DFT results

Formula	Space group	System	Theory	Remark	Result
BaCaTi2O6	#44	-1% biaxial strain in the (001) plane	MACE-MPA-0+D3(BJ) (machine-learned potential)	-	strain energy 2.792 meV/atom; mean biaxial stress (tension positive) -3.718 GPa
InAlN2	#156	+1.6% biaxial strain in the (0001) plane, other dimensions held	CHGNet 0.3.0+D3(BJ) (machine-learned potential)	-	strain energy 7.169 meV/atom; mean biaxial stress (tension positive) 5.487 GPa
CdGeN2	#156	+3% biaxial strain in the (0001) plane, other dimensions held	PET-OMat-S (machine-learned potential)	-	strain energy 17.20 meV/atom; mean biaxial stress (tension positive) 6.191 GPa
WMo3S8	#25	+2% biaxial strain in the (010) plane	rev-vdW-DF2	-	strain energy 11.88 meV/atom; mean biaxial stress (tension positive) 5.163 GPa
magnetite (Fe3O4)	#227	+2.4% biaxial strain in the (001) plane	SevenNet-0 (machine-learned potential)	not the ground state	strain energy 4.908 meV/atom; mean biaxial stress (tension positive) 2.958 GPa
CuGaPCl	#160	+1.5% uniaxial strain along [0001]	PBEsol	-	strain energy 1.171 meV/atom; uniaxial normal stress (compression negative) 1.355 GPa
RuCuAl4	P4/mmm	+2% biaxial strain in the (001) plane, other dimensions held	MACE-MPA-0 (machine-learned potential)	-	strain energy 10.57 meV/atom; mean biaxial stress (tension positive) 4.865 GPa
In5GaTe4Se2	-	isolated sheet, +1% biaxial strain in its plane	PBEsol	-	strain energy 1.026 meV/atom; mean in-plane stress (σxx + σyy)/2 (negative in compression) 0.618 N/m
Ti2Ta2Ru5Al	#38	+1% uniaxial strain along [001]	MACE-MPA-0 (machine-learned potential)	-	strain energy 1.158 meV/atom; uniaxial normal stress (compression negative) 2.490 GPa
VNbO4	#65	-0.5% biaxial strain in the (001) plane	PET-OMat-S (machine-learned potential)	-	strain energy 0.509 meV/atom; mean biaxial stress (tension positive) -1.412 GPa
SiZrO4	#119	-3.6% biaxial strain in the (001) plane	SevenNet-l3i5 (machine-learned potential)	-	strain energy 25.42 meV/atom; mean biaxial stress (tension positive) -9.714 GPa
Hg2SSe	#156	-3% biaxial strain in the (0001) plane	SevenNet-0 (machine-learned potential)	-	strain energy 11.21 meV/atom; mean biaxial stress (tension positive) -2.061 GPa
CoPtPdNi	#65	+1% uniaxial strain along [001]	EAM (force field)	-	strain energy 0.627 meV/atom; uniaxial normal stress (compression negative) 1.543 GPa
SiGe	P3m1	-0.5% uniaxial strain along [1-100]	PET-OMat-S+D3(BJ) (machine-learned potential)	-	strain energy 0.202 meV/atom; uniaxial normal stress (compression negative) -0.646 GPa
PtNiGeSi	#6	-0.5% biaxial strain in the (010) plane	MACE-MPA-0 (machine-learned potential)	-	strain energy 0.341 meV/atom; mean biaxial stress (tension positive) -0.759 GPa
Co2PdNi4	#166	+2.4% biaxial strain in the (0001) plane	EAM (force field)	-	strain energy 12.37 meV/atom; mean biaxial stress (tension positive) 6.527 GPa
Mg2AgCd	#225	+2% uniaxial strain along [111], other dimensions held	PET-MAD-S 1.6 (machine-learned potential)	-	strain energy 2.764 meV/atom; uniaxial normal stress (compression negative) 2.239 GPa
Cs2ZnBr4	#62	+1.5% uniaxial strain along [010]	PET-MAD-S 1.6 (machine-learned potential)	-	strain energy 0.492 meV/atom; uniaxial normal stress (compression negative) 0.264 GPa
ZnIn2S4	#227	+0.8% uniaxial strain along [111]	LDA	-	strain energy 0.428 meV/atom; uniaxial normal stress (compression negative) 0.916 GPa
FePtNi6	P4/mmm	-4.5% biaxial strain in the (001) plane, other dimensions held	PET-OMat-S (machine-learned potential)	-	strain energy 67.33 meV/atom; mean biaxial stress (tension positive) -23.60 GPa
CoFe2O4	Fd-3m	+1.5% biaxial strain in the (001) plane, other dimensions held	SevenNet-0 (machine-learned potential)	-	strain energy 4.105 meV/atom; mean biaxial stress (tension positive) 4.010 GPa
MgAgCu	Imma	+2% uniaxial strain along [010]	EAM (force field)	-	strain energy 1.536 meV/atom; uniaxial normal stress (compression negative) 1.387 GPa
Pb3Sn2Se2Te3	#107	-3% uniaxial strain along [110]	PBE	-	strain energy 10.61 meV/atom; uniaxial normal stress (compression negative) -3.591 GPa
SrGaAl2Si	#164	+1% uniaxial strain along [1-100]	PET-MAD-S 1.6 (machine-learned potential)	-	strain energy 0.291 meV/atom; uniaxial normal stress (compression negative) 0.445 GPa